{"formula": "AlSb", "sg": "P42/mnm", "xc": "PBEsol", "effective mass of electrons [m0]": 0.22, "observed": "AlSb (zincblende, F-43m): electron mass 0.39 m_e (X minimum)"}
{"formula": "SnPb5S6", "sg": "C2/m", "case": "neutral Pb vacancy (site 3 of 3), 36-atom supercell, elemental reference states", "xc": "HSE06", "remark": "doubtful: it includes the strain energy of another functional's geometry", "formation energy [eV]": 1.90}
{"formula": "tetragonal strontium titanate", "case": "Pd-for-Ti substitution, sublattice concentration 1/8", "xc": "r²SCAN+D3(BJ)-ATM", "substitution energy E_sub [eV]": 9.12}
{"formula": "Cu2MgSiS4", "sg": "Pmn2_1", "case": "Ga-for-Si substitution, sublattice concentration 1/4", "xc": "PBEsol", "substitution energy E_sub [eV]": 0.49}
{"formula": "MoAs2", "sg": "C2/m", "case": "(010) surface, 9.8 Å film", "xc": "LDA", "remark": "doubtful: it includes the strain energy of another functional's geometry", "γ_surf [J/m2]": 1.76}
{"formula": "InCuAuY", "sg": "F-43m", "case": "(110) slab, t_film = 9.5 Å", "xc": "HSE06", "remark": "doubtful: it includes the strain energy of another functional's geometry", "γ_surf [J/m2]": 1.20}
{"formula": "manganese(II) nitride (Mn3N2)", "case": "(101)-cut slab, ~11 Å thick", "xc": "r2SCAN", "remark": "not the ground state; doubtful", "E_vac − E_F [eV]": 4.12}
{"formula": "CuNi2Hf", "sg": "I4/mmm", "case": "(100) slab, t_film = 7.5 Å", "xc": "AM05", "density of states within about 0.2 eV of the Fermi energy [states/eV per atom]": 0.865}
{"formula": "AgCuSbS4", "sg": "Imma", "case": "neutral Cu-on-Sb antisite, 28-atom cell", "xc": "r²SCAN+D3(BJ)", "density of states within about 0.4 eV of the Fermi energy [states/eV per atom]": 0.463}
{"formula": "NbCa3N3", "sg": "Cmcm", "case": "neutral Ca vacancy (4-fold site), supercell size: 28 atoms", "xc": "WC", "remark": "doubtful: the moment doesn't fit the electron count, so bands are partly filled on this k-mesh", "net magnetic moment of the simulation cell (spin only) [μ_B]": 0.666, "largest single-site spin moment (m_max) [μ_B]": 0.114}
{"formula": "V5Au", "sg": "Cmmm", "case": "Pd substituting for Au, 1 in 4", "xc": "HSE06", "density of states within about 0.4 eV of the Fermi energy [states/eV per atom]": 0.629}
{"formula": "CsHF", "sg": "C2/m", "case": "Ba-for-Cs substitution, sublattice concentration 1/8", "xc": "SOGGA", "substitution energy E_sub [eV]": -0.51}
{"formula": "PrC3O6H3", "sg": "R3m", "xc": "HSE06", "remark": "doubtful", "theoretical maximum gap around the Fermi energy [eV]": 5.085}
{"formula": "zirconium tungstate (ZrW2O8)", "sg": "C2/m", "xc": "rSCAN", "remark": "doubtful: it includes the strain energy of another functional's geometry", "heat of formation [eV atom⁻¹]": -2.65}
{"formula": "hafnium lead carbide MAX phase", "case": "(11-20) slab, t_film = 8.3 Å", "xc": "HSE12s", "density of states within about 0.2 eV of the Fermi energy [states/eV per atom]": 0.385}
{"formula": "CdI2-type hafnium ditelluride", "case": "Fe-for-Hf substitution, sublattice concentration 1/9", "xc": "rVV10", "density of states within about 0.4 eV of the Fermi energy [states/eV per atom]": 0.378, "spin polarisation near the Fermi level [%]": -16.51, "net magnetic moment of the simulation cell (spin only) [μ_B]": 1.371, "largest single-site spin moment (m_max) [μ_B]": 1.654}
{"formula": "Y3LuSi4", "sg": "Cm", "xc": "PET-OMat-S (machine-learned potential)", "G_VRH [GPa]": 62.36, "VRH Young's modulus [GPa]": 151.5, "highest zone-center phonon frequency of the computed cell [cm^-1]": 366.4, "ν (Hill average)": 0.215, "polycrystalline P-wave velocity [km s⁻¹]": 5.646, "transverse wave speed c_T in a polycrystalline solid [km s⁻¹]": 3.403}
{"formula": "2H-vanadium disulfide", "case": "2D form, number of layers: 2", "xc": "rev-vdW-DF2", "E_vac − E_F [eV]": 6.18}
{"formula": "AgCuSc2O4", "sg": "P2/m", "xc": "r2SCAN", "atomic volume [Å^3/atom]": 13.4}
{"formula": "Ti5Ge2Sb", "sg": "I4/mcm", "xc": "PBEsol", "remark": "doubtful: it relaxed to a cell whose proportions differ from the given one's by over 8%", "density of states within about 0.4 eV of the Fermi energy [states/eV per atom]": 1.001}
{"formula": "Au2SeCl2", "sg": "P-1", "xc": "TM", "remark": "doubtful: the gap is so narrow that the bands may be inverted", "hole effective mass (harmonic mean over directions) [m0]": 0.593}
{"formula": "Ca2Rh", "sg": "Fm-3m", "case": "(111) surface, 7.9 Å film", "xc": "HSE06", "remark": "doubtful: it includes the strain energy of another functional's geometry", "γ_surf [J/m2]": 0.52}
{"formula": "Cu3Au-type Pt3V", "case": "W-for-Pt substitution, sublattice concentration 1/24", "xc": "PBEsol", "remark": "doubtful", "net magnetic moment of the simulation cell (spin only) [μ_B]": 8.98}
{"formula": "Ba2Ga3Si", "sg": "Fmmm", "case": "Cu substituting for Si, 1 in 4", "xc": "HSE06", "density of states within about 0.4 eV of the Fermi energy [states/eV per atom]": 0.405}